At the LDA on r²SCAN+rVV10 geometries level, Al in place of Zr paired with a vacancy of O at the 180° domain wall on (010) in polar orthorhombic (Pca21) ZrO2 (with the tetragonal pattern reversed and the polar layers in register, which is locally Pbca, charge +1, defect at (0, 0, 0) and (-0.25, -0.25, -0.25) of the non-polar parent's cell, 3-fold O site, one defect per 54 Å² of wall, wall moving with oxygen crossing the cation plane) (remark: not checked against measurements; the defect partly reverses its neighbours; the defect changes its form as the wall passes; a layer can be half reversed, so the wall's places are only nominal; a lower form, in which an atom hops or much of the host moves, isn't counted; uncorrected for its images' field, which can attract the wall) shows an E_b (wall step through the defect, easier direction) of 0.615 eV, a harder-direction activation barrier for a domain-wall step across the defect of 0.732 eV, an overall energy barrier for the domain wall to pass the defect, easier direction of 0.949 eV and an overall DW propagation barrier across the defect site (harder direction) of 1.278 eV.
At the r²SCAN level, an O atom (neighbours Ga at 2.02 Å (which has 5 O), Ga at 2.04 Å (5 O), In at 2.17 Å (5 O), In at 2.24 Å (5 O); 2.66 Å from the defect) at an O vacancy holding one H (charge -1; as H on metal; the missing O was bonded to 3 In and 1 Ga; nearest metals Ga at 1.8 Å, In at 2.2 Å, In at 2.4 Å, In at 2.7 Å and Ga at 2.8 Å) in a-InGaO (In:Ga = 1:2) (remark: such values missed their lab check; a learned potential made the glass; metals trap two of the electrons, and in HSE06 such forms are almost never as stable as charge +1; includes a lasting rearrangement of the glass) shows an electric quadrupole coupling constant C_Q of the O-17 nucleus of -1.94 MHz and a quadrupolar asymmetry of 0.79.
At the RPBE on r²SCAN geometries level, Ta on Ni's site in amorphous Ni50Ta50 (mean over sites) (remark: the same calculation in r2SCAN missed its lab check; a learned potential made the glass; some hops end in hardly any well; only 1 site gave a value; sites were chosen for an easy hop of the host's atom) shows a Q − Q_self for the vacancy hop, with Ni as the self-diffusing atom (barrier difference less binding) of 0.71 eV.
At the PBEsol level, planar-constrained hexagonal h-ZnO doped with Sc on 8.33% of cation sites and charge-balanced by 4.17% cation vacancies (cell and ions relaxed to zero stress, single Zn₄₂Sc₄O₄₈ SQS cell) (remark: not checked against measurements) shows an energy difference from the wurtzite phase, E − E_wurtzite of 65.5 meV per formula unit.
According to PBEsol on HSE06 geometries, a substitutional Ti impurity at the Hf site in hafnon (HfSiO₄) (charge -1, spin 1/2, about D2d symmetry, nucleus: O with 1 Si at 1.63 Å and 2 Hf at 2.11 to 2.25 Å, 4.35 Å from the atom with the most spin, mean of 8 alike) (remark: the sign means little, as η is near 1) has a ¹⁷O quadrupolar coupling constant C_Q of -2.56 MHz.
At the LAK on r²SCAN geometries level, an O atom (bonded to 4 In at 2.15 to 2.30 Å) in a-InZnO (In:Zn = 2:1) (no defects, quench #8) (remark: such values missed their lab check; a learned potential made the glass; the sign means little, as η is near 1) shows an electric quadrupole coupling constant C_Q of the O-17 nucleus of -2.03 MHz.
At the optB86b-vdW on r²SCAN geometries level, Ag diffusing by the vacancy mechanism in RhAl (Pm3̄m) (on the Rh sublattice, in a pair with one Rh vacancy) (remark: the same calculation in r2SCAN missed its lab check; an upper bound) shows a Q at fixed vacancy concentration of 3.11 eV.
At the DD-PBE0 on HSE06 geometries level, the complex formed by a substitutional Si impurity at the Hf site and a H interstitial defect in ferroelectric orthorhombic HfO₂ (charge 0, spin 1/2, about C1 symmetry, nucleus: O with 3 Hf at 2.06 to 2.13 Å, 2.78 Å from the atom with the most spin) (remark: this charge is never the stable one; the electron may be partly the host's own) shows an isotropic ¹⁷O HFCC of -18.6 MHz, a ¹⁷O anisotropic HFCC A_aniso (A∥ = A_iso + 2A_aniso) of -3.86 MHz, a ¹⁷O quadrupolar coupling constant C_Q of 1.54 MHz and a Voronoi atomic spin population ρ of 0.034 electrons.
At the r²SCAN level, the complex formed by a substitutional F impurity at the O site and a H interstitial defect in alpha-SnO (P4/nmm) (charge 0, C2 but nearly C2v symmetry, atom: the defect's H, with 2 Sn and 1 F as neighbours) shows an Einstein wavenumber ν̃_E in the stiffest direction with the remaining atoms held fixed of 1418 cm^-1, an Einstein wavenumber along the intermediate principal axis (all other atoms fixed) of 786 cm^-1 and a ν̃_E (softest axis, all other atoms fixed) of 615 cm^-1.
According to r²SCAN+rVV10//rev-vdW-DF2, the reaction ScBr3* + H* → ScBr2* + HBr* on Al/Sc-terminated Al3Sc(111) precovered with 10.3 H per nm² (1.16 nm² cell) (remark: the same calculation in rev-vdW-DF2 missed its lab check on clean surfaces' barriers; the layer rearranges into a higher form than its reference, and a lower one may exist; the path's real top is probably higher; only an estimate, as no saddle converged) has an activation energy relative to the separately adsorbed reactants of 2.51 eV.
According to PBEsol on r²SCAN geometries, Be diffusing by the vacancy mechanism in TiC (Fm3̄m) (Ti-substitutional, in a pair with V_Ti, rich limits at Δμ_i = 0 or zero vacancy formation energy, whichever is reached first, without other compounds) (remark: the same calculation in r2SCAN missed its lab check; a lower path may be missing; may be too low, as another hop didn't converge; diffusion in real samples may be far faster) has a Q with thermal equilibrium vacancies (Ti-rich limit) of 8.25 eV and a Q with thermal equilibrium vacancies (C-rich limit) of 7.58 eV.
At the r²SCAN on r²SCAN+rVV10 geometries level, an O atom (in C5H13O2Si; bonded to C and Si, and to W of the surface; one of 2 alike) of reacted Si(nPr)(OMe)3 (split into C5H13O2Si (on W) and CH3O (on W)) on bare (110)-oriented tungsten surface (areal coverage of 0.67 per square nanometer) (remark: other products may be lower) shows a ground-state QTAIM charge of O of -1.38 e, a Bader charge on core-ionised O, counting the hole's positive charge of -0.83 e, a ΔN_Bader of the adsorbate (core-hole state minus ground state, overestimates charge transfer) of 0.53 and a max–min spread in initial-state O 1s chemical shifts among like atoms of 0.11 eV.
At the TASK level, an H interstitial near the SiO₂/GaN(11̄00) interface (site in a-SiO₂ at 3.5 Å from interface no. 2, bound to 1 O in the +1 state and to 1 Si in the -1 state) (remark: one site in one model; a metastable level in HSE06; the same calculation in HSE06 missed its lab check) shows a thermodynamic charge-state transition energy (0/-1) from the valence band top of GaN of 0.39 eV.
According to CCSD(T)//ωB97X-D3(BJ), gas-phase ligand exchange between RhCl(CO)₂ and SiF₄ to form RhF(CO)₂ and SiClF₃ (remark: not checked against measurements) has an enthalpy of reaction at 298 K of 129.0 kJ mol⁻¹.
At the RPBE level, Cu_Co at the Σ3 (112)[11̄0] STGB in fluorite-structured CoSi₂ (one segregated atom for every 1.04 nm² of boundary) (remark: not checked against measurements; the fracture surfaces are metastable) shows a Rice-Wang embrittlement energy per solute atom, signed negative for embrittlers and positive for cohesion enhancers, solute at its lowest-energy site on either fracture surface of -1.08 eV.
According to r²SCAN+rVV10, the band of the bend of OH bonded to Si (mixed with the Si-O stretch of OH bonded to Si; the lower in wavenumber of 2 such; 3 modes per cell) at the reacting site after the step O-H* + HfCl4 → O-HfCl3* + HCl on a-SiO₂ with 4.1 surface OH sites per nm² (1.5 nm² supercell) (remark: such values missed their lab check in r2SCAN+rVV10; one small patch, and a learned potential made the glass; the product may have lower forms) has a lowest harmonic normal-mode frequency within the band of 871 cm^-1, a harmonic frequency ω of the band's highest-frequency mode of 899 cm^-1, a harmonic IR band position for out-of-plane polarization of 890 cm^-1 and a harmonic wavenumber ν̃ probed by an in-plane electric field of 882 cm^-1.